1. F_i defect in amorphous In-Ga-Zn oxide, cation ratio In:Ga:Zn = 4:2:3, q = -1, fluoride, d(F–Zn) = 2.00 Å, d(F–In) = 2.24 Å, 2.25 Å: r²SCAN (remark: a learned potential made the glass) highest harmonic vibrational frequency of the defect atoms (host fixed) 395 cm^-1, Bader charge on that F atom -0.79 e
2. nitrogen incorporated in place of oxygen in an amorphous oxide of In, Ga and Zn in the atomic ratio 1:4:1, charge -1, as a nitride ion, with N bonded to Ga at 1.87 Å, Ga at 2.00 Å, Ga at 2.01 Å, Ga at 2.04 Å: r²SCAN (remark: a learned potential made the glass) highest harmonic vibrational frequency of the defect atoms (host fixed) 721 cm^-1, Bader charge on that N atom -1.66 e
3. extra H2O (molecular or dissociated to form two hydroxyls) in amorphous Ga₂O₃, charge 0, as two hydroxyls, with O bonded to Ga at 1.92 Å, Ga at 1.94 Å, and O bonded to Ga at 1.88 Å, Ga at 1.95 Å: r²SCAN (remark: a learned potential made the glass) highest harmonic vibrational frequency of the defect atoms (host fixed) 3533 cm^-1, mean Bader charge on those oxygen atoms -1.30 e
4. F on O's site in amorphous InGaZnO4 of low density (4.75 g/cm³), charge -1, as a fluoride ion, with two electrons trapped near it, with F bonded to Ga at 1.84 Å, Zn at 2.00 Å: r²SCAN (remark: a learned potential made the glass; in a larger cell the conduction band may take its electrons) highest harmonic vibrational frequency of the defect atoms (host fixed) 507 cm^-1, Bader charge on that F atom -0.78 e